At the HSE03 level, Co2NbSi [Fm-3m] shows a calculated bandgap energy of 0.00 eV.